Computed values

Crystal, System, Functional, Effective coordination number of N, Mean bond length of N [Å]
wurtzite-structure AlN containing 8.33 at.% magnesium and 8.33 at.% zirconium relative to total cations, "(0001) film at -2% biaxial strain, one quasi-random Al40Mg4Zr4N48 cell", r2SCAN+rVV10, 3.9, 1.897